DFT results

Crystal	Space group	Case	experiment	Method	Remark	Result
trigonal CdSn₂Te₃(101̄0) surface	No. 164	11.6 Å thick film	-	DFT-PBE	-	average nearest-neighbour interatomic distance 2.979 angstrom; film thickness (nucleus to nucleus) 10.28 angstrom; minimum distance between any two atoms 2.854 angstrom
hexagonal BaSi₂(112̄0) surface	No. 191	4.1 Å thick film	-	DFT (LDA)	-	work function Φ 3.5 eV
hexagonal Ti(0001) surface	No. 191	13.2 Å thick film	-	DFT-PBE	-	average nearest-neighbour interatomic distance 2.703 angstrom; film thickness (nucleus to nucleus) 11.01 angstrom; minimum distance between any two atoms 2.640 angstrom
NbW2	P-3m1	(10-10) surface, 15.6 Å film	-	rVV10	doubtful: it includes the strain energy of another functional's geometry	surface formation energy 3.6 J/m²
orthorhombic In₂AlAs₃(100) surface	No. 44	4.2 Å thick film	-	PBE+D3(BJ)	-	theoretical min. direct gap 1.727 eV
monoclinic NiAl	No. 12	-	-	r2SCAN+rVV10	-	DOS within ~0.2 eV of E_F 0.491 states/eV per atom
hexagonal HfC	No. 194	neutral vacancy on the hafnium sublattice, 32-atom simulation cell	-	DFT-PBE	-	average outward breathing displacement of the defect's nearest neighbours 0.145 angstrom; largest displacement of a host atom 0.149 angstrom
cubic HfSiO₄	No. 216	-	HfSiO4 (zircon type (hafnon), I41/amd): density = 6.97 g/cm³ (synthetic)	DFT-PBE	-	unit-cell edge length a 8.245 angstrom; density ρ 3.207 g/cm^3; average nearest-neighbour interatomic distance 1.684 angstrom; average distance between Si and its 4 nearest neighbours 1.633 angstrom
La4N2Se3	Pnnm	(100) surface, 14.4 Å film	-	HSEsol	-	electron affinity χ 2.5 eV
rhombohedral ZnZrO₃	No. 161	-	-	DFT-PBEsol	doubtful	directionally averaged hole effective mass (harmonic mean) 2.829 m0
cubic PbCl₂(110) surface	No. 225	9.8 Å thick film	-	DFT-PBEsol	-	IP 6.7 eV
WC-type MoN	No. 187	-	MoN (phase not stated): formation enthalpy = -70 kJ/mol	DFT-PBE	-	E_f -0.3 eV/atom